Simulation summary

Compound, Space group, Case, Theory, Remark, Result
SnGe3, R3m, "neutral Sn-on-Ge antisite (site 6 of 6), 32-atom cell, Ge-rich", PET-OMat-S (machine-learned potential), -, formation energy 0.14 eV
Ta2WTiC4, I-4m2, "(100) surface, 8.8 Å film", r²SCAN+SOC, doubtful: it includes the strain energy of another functional's geometry, γ_surf 1.56 J/m²
YB6, Pm-3m, "Al substituting for B, 1 in 24", r2SCAN, -, D(E) averaged from about 0.4 eV below to about 0.4 eV above E_F 0.132 states/eV per atom
BiIn2O5, "C2/c, monoclinic", -, r2SCAN, -, a-axis lattice constant 10.97 Å; b-axis length 5.708 Å; c-axis length 7.713 Å
C5Si4Ta, "P3m1, trigonal", -, PBEsol, -, D(E) averaged from about 0.4 eV below to about 0.4 eV above E_F 0.207 states/eV per atom
C3Ga2Ta5, "R-3m, rhombohedral", "Si substitutional on Ga, 1 of 8 replaced", r2SCAN, -, a-axis lattice constant 3.103 Å; c-axis length 48.48 Å; average distance from the impurity site to the 12 nearest atoms 2.931 Å; atomic volume change ΔΩ/Ω_0 -0.376 %
tetragonal germanium monophosphide, "I4mm, tetragonal", "neutral interstitial H, phosphorus-rich, 32 atoms/cell", LDA, doubtful: it includes the strain energy of another functional's geometry, formation energy 0.47 eV
La4MgRu, "F-43m, cubic", "Mn substitutional on Ru, 1 of 4 replaced", r2SCAN, -, a-axis lattice constant 14.42 Å; average distance from the impurity site to the 6 nearest atoms 3.077 Å; atomic volume change ΔΩ/Ω_0 2.166 %
MoNb5Sn2, "P-4m2, tetragonal", "neutral Sn vacancy, calculated in a cell of 32 atoms", PBEsol, -, D(E) averaged from about 0.4 eV below to about 0.4 eV above E_F 1.061 states/eV per atom
MgTe (magnesium telluride), "F-43m, cubic", "Au substitutional on Mg, 1 of 27 replaced", PBEsol, -, net spin magnetisation per cell 0.982 Bohr magnetons; maximum spin magnetic moment on a single atom 0.168 Bohr magnetons
KNaPdSe2, "Cmc2_1, orthorhombic", "(1 1 0) facet, 3.6 Å thick film", HISS, doubtful: it includes the strain energy of another functional's geometry, γ_surf 0.59 J/m²
CoIr2Sc3Sn3, "P-62m, hexagonal", "neutral Sn-on-Ir antisite, calculated in a cell of 27 atoms", PBEsol, doubtful, D(E) averaged from about 0.4 eV below to about 0.4 eV above E_F 0.338 states/eV per atom
CaZnOS (calcium zinc oxysulfide), "P6_3mc, hexagonal", "(11-20) facet, 3.7 Å thick film", HSE06, -, average nearest-neighbor distance ⟨d_NN⟩ 2.012 Å; film thickness measured between the outermost atomic centers 2.178 Å; minimum interatomic distance 1.822 Å
AsMg8O2S5, "Cc, monoclinic", intermediate pair configuration, PBEsol+D3, doubtful, theoretical width of the largest electronic gap close to E_F 1.422 eV
Y2Pt3Cu, P63/mmc, -, HSE06, -, D(E) averaged from about 0.4 eV below to about 0.4 eV above E_F 0.309 states/eV per atom
MgRhZn, "I4/mmm, tetragonal", "(0 0 1) facet, 13.6 Å thick film", PBEsol, -, WF 3.85 eV
Be2BiP2SbSn2, "P1, triclinic", -, HSE06, -, theoretical bandgap 0.50 eV
CrN5Nb4, "I4/m, tetragonal", -, r²SCAN+rVV10, -, D(E) averaged from about 0.2 eV below to about 0.2 eV above E_F 0.368 states/eV per atom; DOS spin polarization near E_F 20.84 %; maximum spin magnetic moment on a single atom 2.539 Bohr magnetons
RuB2 (ruthenium diboride), -, "film with its surfaces parallel to the (110) planes, approximately 7 Å thick, with Al on the outermost B sites", r2SCAN, -, theoretical bandgap 0.00 eV
Cd2S3Se3Zn4, "P3m1, trigonal", "neutral Zn-on-Se antisite (site 1 of 3), calculated in a cell of 48 atoms", DSH, doubtful, theoretical width of the largest electronic gap close to E_F 0.918 eV
ordered Mg2.5Zn0.5N2, "Pmmn, orthorhombic", "Si substitutional on N (6-fold site), 1 of 16 replaced", DD-RSH-CAM, -, theoretical width of the largest electronic gap close to E_F 1.450 eV; theoretical electronic gap between occupied and empty levels 1.450 eV; net spin magnetisation per cell 1 Bohr magnetons; maximum spin magnetic moment on a single atom 0.221 Bohr magnetons
Cd2HgS2Te, "Imm2, orthorhombic", -, TPSS, doubtful: it includes the strain energy of another functional's geometry, formation energy from the elements -0.38 eV/atom
MgPtAs, F-43m, "(110) surface, 6.4 Å film", r2SCAN, -, WF 4.35 eV
AsInN4Zn2, "Pmn2_1, orthorhombic", -, PBEsol, -, ρ 6.333 g/cm³; average nearest-neighbor distance ⟨d_NN⟩ 1.910 Å; a-axis lattice constant 6.560 Å; b-axis length 5.637 Å; c-axis length 5.339 Å; As–neighbour distance averaged over the 4 closest atoms 1.821 Å
Cs2K2HgAs2, R-3m, "neutral K vacancy, 28-atom cell, from the pure elements", MS-B86bl, doubtful: it includes the strain energy of another functional's geometry, formation energy 1.44 eV
Al4N6ScY, "Pm, monoclinic", -, PBEsol, -, average volume per atom 9.9 Å3/atom
Si6TaVW, "Fmm2, orthorhombic", "(0 1 0) facet, 15.8 Å thick film", PET-MAD-S 1.6 (machine-learned potential), -, γ_surf 2.04 J/m²
GaYZr2, "Cmcm, orthorhombic", "(1 1 0) facet, 12.5 Å thick film", PBEsol, -, D(E) averaged from about 0.2 eV below to about 0.2 eV above E_F 1.178 states/eV per atom
NbRuTiW, "Pmmm, orthorhombic", "neutral Ru vacancy, 32-atom host supercell, chemical potentials taken from the elemental phases", PBEsol, -, formation energy 3.38 eV
Ag2CuSnTe4, "I-42m, tetragonal", -, PBEsol, -, formation energy from the elements -0.06 eV/atom
GeHfTe, "P4/nmm, tetragonal", "(1 0 0) facet, 7.7 Å thick film", rev-vdW-DF2, doubtful: it includes the strain energy of another functional's geometry, γ_surf 1.30 J/m²
Ga2S4Te, "C2/m, monoclinic", -, r²SCAN+D3(BJ), -, VRH shear modulus G 16.99 GPa; VRH Young's modulus 40.39 GPa; Poisson's ratio (Hill) 0.189